Computed values

Si_C at the Si core of the vacancy-type Frank partial in SiC (silicon carbide) in P6_3mc, hexagonal (4H polytype, Burgers vector 1/4[0001], line along ⟨11-20⟩, fault plane (0001), lowest core structure found, one defect per 12.3 Å of line) was studied in r2SCAN (remark: this method missed its lab check in Si; the clean core has a lower form, which was corrected for; the core shifts or is rebuilt, so it depends on the defects' spacing), where its defect–dislocation binding energy at E_F = E_V + 0.57 eV, positive for attraction equals 4.07 eV and its defect–dislocation binding energy at E_F = E_V + 1.74 eV, positive for attraction equals 4.07 eV.

Within r2SCAN, the Ru-O pair (Ru on Mo's site and interstitial O) in Mo in Im-3m (108-site supercell) (remark: not checked against measurements; the interaction reaches far, so further shells and periodic images may matter; only an order of magnitude, with no vibrational entropy) is found to have a log₁₀ K_pair at 100 °C (dilute-limit equilibrium ratio of pair concentration to the product of isolated-solute concentrations, all per host atom) of 4.0 and a log₁₀ K_pair at 400 °C (dilute-limit equilibrium ratio of pair concentration to the product of isolated-solute concentrations, all per host atom) of 2.8.

Within r2SCAN on HSE06 geometries, Hf on Zr's site next to Si on Zr's site in monoclinic ZrO2 in P21/c (charge -1, spin 1/2, about C1 symmetry, nucleus: O with 1 Si at 1.69 Å and 2 Zr at 2.15 Å, 1.69 Å from the atom with the most spin) (remark: in a test radical the isotropic part was over 25% off the all-electron value) is found to have an isotropic ¹⁷O hyperfine constant A_iso of -32.2 MHz and a ¹⁷O anisotropic HFCC A_aniso (A∥ = A_iso + 2A_aniso) of -7.94 MHz.

An O vacancy (charge +1; the missing O was bonded to 4 Zn; nearest metals Zn at 1.8 Å, Zn at 2.2 Å, Zn at 2.2 Å, Zn at 2.5 Å and Zn at 3.3 Å) in amorphous oxide of Ga and Zn in the atomic ratio 1:2 was studied in HSE06 (remark: not checked against measurements; a learned potential made the glass; it may ionize in a larger cell), where its energy with respect to the mean of the two adjacent charge states (positive means this state is never stable) equals 1.02 eV.

Sc(N(CH3)2)3 adsorbed on Al/Sc-terminated Al3Sc(111) precovered with 10.3 Sc per nm² (2.03 nm² cell) was studied in rev-vdW-DF2, where its net adsorbate charge (Bader partitioning of the electron density) equals -0.86 e, its change in work function due to adsorption equals -0.62 eV and its largest harmonic frequency of the adsorbed species equals 2978 cm^-1.

Within HSE06, substitutional oxygen on the nitrogen site adjacent to the hydrogen interstitial in hexagonal boron nitride (at the measured lattice, charge +1, spin 1/2, about Cs symmetry) is found to have a spin population summed over all B atoms of 0.10 electrons, a spin population summed over all H atoms of 0.34 electrons, a spin population summed over all N atoms of 0.51 electrons and a spin population summed over all O atoms of 0.04 electrons.

Within PBEsol on r2SCAN+rVV10 geometries, a shorted capacitor of wurtzite Zn0.67Mg0.33O (0001) between B-ended TiB2(0001) electrodes (8 cation planes thick, ordered alloy with zigzag chains of the rarer cation, AlB2-type TiB2 strained to fit the film, abrupt single-domain model) (remark: not checked against measurements; the electrode is strained by up to 7.3%; an electrode reconstructed; carriers spilled into the film in r2SCAN+rVV10, so barriers and fields reflect a pinned band edge, not the interface) is found to have an out-of-plane electric field in the film (negative when opposite to the polarization) of 11.3 MV/cm.

Within r2SCAN, halite-structured ZnO with a cation-site Na occupancy of 4.17% and compensating oxygen vacancies making up 2.08% of the O sublattice (stress-free, one quasi-random Zn46Na2O47 cell) (remark: the same calculation in r2SCAN+rVV10 missed its lab check) is found to have an energy relative to the wurtzite phase of 161.0 meV per formula unit.